DFT results

O-terminated diamond(100) with an YCu2 overlayer by DFT (r2SCAN) → interface energy -5.03 J m-2
GaSb(100) with a LaPd5 overlayer by DFT (r2SCAN) → interface energy -0.80 J m-2
CaIr on amorphous Al2O3 by DFT (r2SCAN) (remark: a learned potential made the glass) → work function of the metal surface exposed by separating the interface 2.653 eV, unrelaxed interfacial separation energy per unit area 2.095 J m-2
Zr(10-10) [P6_3/mmc] deposited on Ta2N(10-10) [P-31m] by r2SCAN+rVV10 → W_sep 4.72 J m-2, minimum interfacial distance 2.14 angstrom, ΔΦ (film relative to the substrate) -0.34 eV
Li(111) [Im-3m] deposited on NdGa2(0001) [P6/mmm] by r2SCAN+rVV10 → W_sep 2.23 J m-2, minimum interfacial distance 2.60 angstrom, ΔΦ (film relative to the substrate) -1.44 eV
As in place of Ge or Si at the interface of Si0.5Ge0.5 on Si(111), 1.95×10¹⁴ per cm² by DFT (r2SCAN) (remark: the alloy is an ordered stand-in) → site energy w.r.t. the main interface site (substitutional, bulk-like Si) -0.01 eV, energy at the substitutional site in the sixth Si atomic layer relative to the main interface site 0.00 eV, relative energy (Si site in the 3rd Si atomic layer vs. main interface site) 0.00 eV, dopant energy on the Si lattice site in the second Si atomic layer from the interface, relative to the primary interface site 0.02 eV, relative energy when substituting for Si in the first Si atomic layer (main interface site = 0) 0.04 eV, site energy when replacing silicon in the interior of Si0.5Ge0.5, with the main interface site taken as zero 0.15 eV
Co2AlSi2(01-11) [P-3m1] deposited on Na2PtO2(001) [Immm] by r2SCAN+rVV10 → minimum interfacial distance 1.85 angstrom, potential step due to the interface dipole 3.13 eV
LaYO3(100) [Pnma] deposited on WC(10-10) [P-6m2] by r2SCAN+rVV10 (remark: this method missed its lab check) → static relative permittivity of the film normal to the interface 28.4
Fm-3m NiSi2(111) on P-6m2 WC(11-20) by r2SCAN+rVV10 → W_sep 3.29 J m-2, minimum interfacial distance 1.83 angstrom, ΔΦ (film relative to the substrate) -0.22 eV
ZnO(000-1) with an Au3In overlayer by DFT (r2SCAN) → interface energy 0.52 J m-2
Cd(0001)/HfO2(001) (tetragonal zirconia type) interface by r2SCAN+rVV10 (remark: this method failed a lab check: a work of adhesion's change between two substrates) → W_sep 0.49 J m-2, effective work of adhesion min(W_sep, 2γ_metal) 0.49 J m-2, contact angle 86 degrees
Ag2BaSnSe4(001) [I222]/GeSe(100) [Pnma] junction by r2SCAN+rVV10 with HSE06 band edges → valence band offset of the film with respect to the substrate 0.19 eV, conduction band offset of the film with respect to the substrate -0.27 eV
P63/mmc Cr2AlC(0001) on Fddd Sc2S3(001) by r2SCAN+rVV10 with HSE06 band edges (remark: this method failed a lab check: a barrier's change between two metals on one substrate) → φ_Bn 0.20 eV, φ_Bp 1.73 eV
ZnO(000-1) with a Co2P overlayer by DFT (r2SCAN) → interface energy 1.54 J m-2
MgGeP2(110) [I-42d]/AgAlSe2(110) [I-42d] junction by r2SCAN+rVV10 (remark: not checked against measurements) → valence band offset of the film with respect to the substrate 0.12 eV, conduction band offset of the film with respect to the substrate 0.03 eV
4H-SiC(0001) with an InP3 overlayer by DFT (r2SCAN) → interface energy 1.58 J m-2
NbB2 on AlN(000-1) by DFT (r2SCAN) → interface energy 1.85 J m-2
ZnCdSe (87.5% Zn)/Al0.625Ga0.375As0.5P0.5 on GaAs(110) by HSE06+SOC (remark: this method failed a lab check: barrier for electrons) → conduction band offset of the second layer with respect to the first layer 0.245 eV
Fm-3m GdSb(100) on R-3m NaRhO2(10-14) by r2SCAN+rVV10 → minimum interfacial distance 2.30 angstrom, potential step due to the interface dipole 0.48 eV
SrHfO3/Sr0.5Pb0.5SnO3 on NdScO3(001) by a dielectric-dependent hybrid+SOC → valence band offset of the first layer with respect to the second layer -0.921 eV, calculated band gap E_g of the first layer 6.321 eV, calculated band gap E_g of the second layer 3.345 eV
bilayer with ZrSSe on top of MoTe2 by r2SCAN+rVV10 with HSE06 band edges (remark: unreliable, as it has next to no gap; this method failed a lab check: barrier for holes) → valence band offset of the bottom layer with respect to the top layer 1.097 eV
PtTe contact to α-In2Se3 monolayer (octahedral In down) by r2SCAN+rVV10 → unrelaxed separation energy per unit area 0.372 J m-2, interlayer distance 3.086 angstrom, work function Φ of the contact 4.769 eV, vacuum level shift on adding the 2D layer -0.844 eV
InAs(100) with a LaS overlayer by r2SCAN with HSE06 band edges (remark: this method failed its lab check) → φ_Bn -0.63 eV, φ_Bp 0.88 eV
Sr3Sn2O7(100) [Cmcm]/BaTe3(001) [P-42_1m] junction by r2SCAN+rVV10 with HSE06 band edges → valence band offset of the film with respect to the substrate -0.81 eV, conduction band offset of the film with respect to the substrate 1.94 eV
SrAg5(10-10) [P6/mmm] deposited on BaSb2O6(11-20) [P-31m] by r2SCAN+rVV10 → minimum interfacial distance 2.32 angstrom, potential step due to the interface dipole -2.07 eV
a-BaO on InGaAs2 by dielectric-dependent PBE0 (remark: a learned potential made the glass; this method failed its lab check) → calculated E_g of the dielectric 3.697 eV
Ti(10-10) contact to GeS monolayer by r2SCAN+rVV10 with HSE06 band edges (remark: the sheet didn't stay whole; this method failed a lab check: a barrier's change between two contacts, against spectra) → φ_Bn 0.973 eV, φ_Bp 1.427 eV
amorphous SiO2/largely crystalline HfO2 with a mixed oxide layer of 75% Yb and 25% In by DFT (r2SCAN) (remark: a learned potential made the glass) → V_t shift -0.165 V, extra thickness 2.435 angstrom, energy per cation with respect to the bulk crystalline oxide 0.207 eV
P-6m2 WC(10-10) on P4/nmm SmSF(001) by r2SCAN+rVV10 → minimum interfacial distance 1.83 angstrom, potential step due to the interface dipole 0.46 eV
Cu(001)/β-NaFeO2-type MgSiN2(010) interface by r2SCAN+rVV10 → interfacial distance 1.84 angstrom
Ir on AlAs(001) by DFT (r2SCAN) → interface energy 0.70 J m-2
Si(100) with a GdSi overlayer by DFT (r2SCAN) → interface energy 0.80 J m-2